Calculated properties

Q: What does r²SCAN with HSE06 band edges give for Ni incorporated on the Ga sublattice (NiGa) in ordered Ga0.875Al0.125As (F-43m) (chemically ordered alloy, host site 4a with 4-fold As coordination, d_avg = 2.46 Å, in the growth limit that most favors the defect, μ_Ni = -0.36 eV and μ_Ga = -0.67 eV vs. the elements) (remark: the defect may not keep this charge in a larger cell; not checked against measurements)?
A: The charge-state -3 formation energy (E_F at the VB maximum) is 5.12 eV.

Q: What does HSE06 give for Pd on Si's site in ZrSiO4 (I41/amd) (with the pure elements as reservoirs) (remark: a hybrid suits this metal reservoir poorly; not checked against measurements)?
A: The charge-state -3 formation energy (E_F at the VB maximum) is 21.77 eV and the charge-state -4 formation energy (E_F at the VB maximum) is 27.49 eV.

Task: estimate the r²SCAN with HSE06 band edges result for Cd on W's site in WO3 (P21/c) (with chemical potentials relative to the elements of 0 eV for Cd and 0 eV for W) (remark: not checked against measurements).
Answer: charge-state +4 formation energy (E_F at the VB maximum) 6.34 eV, charge-state +3 formation energy (E_F at the VB maximum) 6.84 eV, charge-state +2 formation energy (E_F at the VB maximum) 7.68 eV, charge-state +1 formation energy (E_F at the VB maximum) 8.93 eV, charge-state 0 formation energy (E_F at the VB maximum) 10.27 eV and charge-state -1 formation energy (E_F at the VB maximum) 12.35 eV

Task: estimate the r²SCAN+rVV10 with HSE06 band edges result for Cd incorporated on the Zn sublattice (CdZn) in ordered Mg0.5Zn0.5Se (P-4m2) (atomically ordered alloy, growth limit most favourable to defect formation, cadmium and zinc chemical potentials of 0 and -0.2 eV, respectively, measured from the elements) (remark: not checked against measurements).
Answer: charge-state +2 formation energy (E_F at the VB maximum) 0.76 eV, charge-state 0 formation energy (E_F at the VB maximum) -0.03 eV and defect formation enthalpy with the Fermi energy at midgap -0.03 eV

Q: What does r²SCAN+rVV10 with HSE06 band edges + a hydrogenic model with r²SCAN's band mass give for interstitial Al (Al(i)) in zinc-blende cadmium(II) telluride (F-43m) (best-case growth conditions for incorporation, μ_Al = 0 eV with the elemental standard state as zero) (remark: a lower state may be missing; not checked against measurements)?
A: The charge-state 0 formation energy (E_F at the VB maximum) is 2.49 eV.

Q: What does r²SCAN+rVV10 with HSE06 band edges give for S incorporated on the Sb sublattice (SSb) in ordered Ga0.5Al0.5Sb (P-4m2) (atomically ordered alloy, growth limit most favourable to defect formation, sulfur and antimony chemical potentials of -2.06 and -0.41 eV, respectively, measured from the elements) (remark: not checked against measurements)?
A: The charge-state +1 formation energy (E_F at the VB maximum) is 0.65 eV, the charge-state -1 formation energy (E_F at the VB maximum) is 2.94 eV and the defect formation enthalpy with the Fermi energy at midgap is 1.19 eV.

Q: What does r²SCAN+rVV10 with HSE06 band edges give for Ni incorporated on the Mo sublattice (NiMo) in 2H-molybdenum(IV) selenide (P63/mmc) (dopant-favourable growth limit, (Δμ_Ni, Δμ_Mo) = (-0.5, -1.7) eV with respect to the elements) (remark: the defect may not keep this charge in a larger cell; not checked against measurements)?
A: The charge-state +2 formation energy (E_F at the VB maximum) is 2.94 eV, the charge-state -3 formation energy (E_F at the VB maximum) is 6.16 eV and the charge-state -4 formation energy (E_F at the VB maximum) is 7.88 eV.

Q: What does r²SCAN with HSE06 band edges give for K on Al's site in InAl3As4 (P-43m) (an ordered alloy, in the growth that favours it most, with chemical potentials relative to the elements of -1.18 eV for K and -1.1 eV for Al) (remark: not converged with the cell's size; not checked against measurements)?
A: The charge-state -2 formation energy (E_F at the VB maximum) is 5.50 eV.

Task: estimate the r²SCAN+rVV10 with HSE06 band edges result for Li incorporated on the Mo sublattice (LiMo) in hexagonal molybdenum(IV) telluride (dopant-favourable growth limit, (Δμ_Li, Δμ_Mo) = (-1.77, -0.92) eV with respect to the elements) (remark: not converged with the cell's size; not checked against measurements).
Answer: charge-state +1 formation energy (E_F at the VB maximum) 3.23 eV

Task: estimate the r²SCAN+rVV10 with HSE06 band edges result for interstitial Li in rock-salt PbSe (Fm-3m) (in the growth that favours it most, with chemical potentials relative to the elements of -1.47 eV for Li) (remark: a lower state may be missing; not checked against measurements).
Answer: charge-state +1 formation energy (E_F at the VB maximum) 0.20 eV and defect formation enthalpy with the Fermi energy at midgap 0.56 eV

Q: What does HSE06 give for Li incorporated on the Y sublattice (LiY) in Al3 N4 Y1 (Cm) (chemically ordered alloy, elemental reservoirs (Δμ_i = 0 for all species)) (remark: a hybrid suits this metal reservoir poorly; not checked against measurements)?
A: The charge-state +2 formation energy (E_F at the VB maximum) is 1.58 eV, the charge-state +1 formation energy (E_F at the VB maximum) is 2.04 eV and the charge-state -2 formation energy (E_F at the VB maximum) is 7.14 eV.

Q: What does r²SCAN with HSE06 band edges give for Cu incorporated on the Ga sublattice (CuGa) in ordered Ga0.25Al0.75P (P-43m) (atomically ordered alloy, growth limit most favourable to defect formation, copper and gallium chemical potentials of -0.08 and -0.84 eV, respectively, measured from the elements) (remark: the defect may not keep this charge in a larger cell; not checked against measurements)?
A: The charge-state +2 formation energy (E_F at the VB maximum) is 2.51 eV.